Calculations on the Si_i defect in MoSi2 [No. 139] with PBEsol + dilute-defect thermodynamics (remark: not checked against measurements; may not be converged with the cell's size) yield an effective E_f of the defect in stoichiometric material at low T of 5.29 eV.
Calculations on the Al_i defect in Al2La [No. 227] with r²SCAN + dilute-defect thermodynamics (remark: not checked against measurements) yield an effective E_f of the defect in stoichiometric material at low T of 3.03 eV.
With RPBE + dilute-defect thermodynamics, we obtain for the V_Si defect in NbSi2 [No. 180] (remark: not checked against measurements) an effective E_f of the defect in stoichiometric material at low T of 2.19 eV.
With r²SCAN + dilute-defect thermodynamics, we obtain for the Si_W defect in W5Si3 [No. 140] (the 4b W site) (remark: not checked against measurements) an effective E_f of the defect in stoichiometric material at low T of 1.70 eV.
Calculations on the Y_i defect in Al2Y [No. 227] (having pushed one Al off its site) with r²SCAN + dilute-defect thermodynamics (remark: not checked against measurements) yield an effective E_f of the defect in stoichiometric material at low T of 5.19 eV.
Calculations on the Al_Zr defect in Al3Zr [No. 139] (D023 structure) with PBEsol + dilute-defect thermodynamics (remark: not checked against measurements) yield an effective E_f of the defect in stoichiometric material at low T of 1.89 eV.
With RPBE + dilute-defect thermodynamics, we obtain for the V_Zr defect in ZrAl [No. 63] (remark: not checked against measurements) an effective E_f of the defect in stoichiometric material at low T of 2.78 eV.
With RPBE + dilute-defect thermodynamics, we obtain for the V_Zr defect in ZrSi2 [No. 63] (remark: not checked against measurements) an effective E_f of the defect in stoichiometric material at low T of 0.99 eV.
Calculations on interstitial Hf in HfSi [Pnma] (having pushed one Si off its site) with PBEsol + dilute-defect thermodynamics (remark: not checked against measurements) yield an effective E_f of the defect in stoichiometric material at low T of 7.86 eV.
With PBEsol + dilute-defect thermodynamics, we obtain for Pt on Al's site in Pt2Al3 [P-3m1] (the 2d Al site) (remark: not checked against measurements) an effective E_f of the defect in stoichiometric material at low T of 2.58 eV.
With PBEsol + dilute-defect thermodynamics, we obtain for the V_Al defect in CuAl [No. 12] (the 4i Al site whose nearest neighbor is Cu at 2.43 Å, cell with β = 125°) (remark: not checked against measurements) an effective E_f of the defect in stoichiometric material at low T of 1.49 eV.
With PBEsol + dilute-defect thermodynamics, we obtain for the Si_i defect in RhSi [No. 198] (remark: not checked against measurements; a host atom left its site as it relaxed; may not be converged with the cell's size) an effective E_f of the defect in stoichiometric material at low T of 5.24 eV.
Calculations on the Al_i defect in Cu3Al [No. 59] (with the a axis shorter than b) with r²SCAN + dilute-defect thermodynamics (remark: not checked against measurements; a host atom left its site as it relaxed; may not be converged with the cell's size; may depend on the cell's size) yield an effective E_f of the defect in stoichiometric material at low T of 3.63 eV.
With r²SCAN + dilute-defect thermodynamics, we obtain for the Ti_Al defect in Al3Ti [No. 139] (the 4d Al site, D022 structure) (remark: not checked against measurements) an effective E_f of the defect in stoichiometric material at low T of 1.81 eV.
Calculations on the Mo_Al defect in Al8Mo3 [No. 12] (the 4i Al site whose nearest neighbor is Al at 2.68 Å, cell with β = 101°) with PBEsol + dilute-defect thermodynamics (remark: not checked against measurements) yield an effective E_f of the defect in stoichiometric material at low T of 1.87 eV.
Calculations on the Al_Ni defect in Ni5Al3 [No. 65] (the 2a Ni site, with the a axis shorter than b) with PBEsol + dilute-defect thermodynamics (remark: not checked against measurements) yield an effective E_f of the defect in stoichiometric material at low T of 0.46 eV.
Calculations on off-center Si on the Lu site in LuSi [No. 63] with PBEsol + dilute-defect thermodynamics (remark: not checked against measurements) yield an effective E_f of the defect in stoichiometric material at low T of 2.56 eV.
With r²SCAN + dilute-defect thermodynamics, we obtain for the V_Ta defect in TaSi2 [No. 180] (remark: not checked against measurements) an effective E_f of the defect in stoichiometric material at low T of 1.95 eV.
Calculations on the V_Pd defect in PdAl [No. 198] with r²SCAN + dilute-defect thermodynamics (remark: not checked against measurements) yield an effective E_f of the defect in stoichiometric material at low T of 1.64 eV.
With RPBE + dilute-defect thermodynamics, we obtain for Si on Ru's site in RuSi [Pm-3m] (remark: not checked against measurements) an effective E_f of the defect in stoichiometric material at low T of 2.67 eV.
With r²SCAN + dilute-defect thermodynamics, we obtain for the Hf_i defect in HfAl [No. 63] (having pushed one Al off its site) (remark: not checked against measurements; may depend on the cell's size) an effective E_f of the defect in stoichiometric material at low T of 4.15 eV.
Calculations on the Ta_Si defect in Ta2Si [No. 140] with RPBE + dilute-defect thermodynamics (remark: not checked against measurements) yield an effective E_f of the defect in stoichiometric material at low T of 3.31 eV.
Calculations on the Ti_Si defect in TiSi2 [No. 63] (the 4c Si site whose nearest neighbor is Si at 2.38 Å) with PBEsol + dilute-defect thermodynamics (remark: not checked against measurements) yield an effective E_f of the defect in stoichiometric material at low T of 2.25 eV.
Calculations on Pt vacancy in Pt2Si [I4/mmm] with RPBE + dilute-defect thermodynamics (remark: not checked against measurements) yield an effective E_f of the defect in stoichiometric material at low T of 1.03 eV.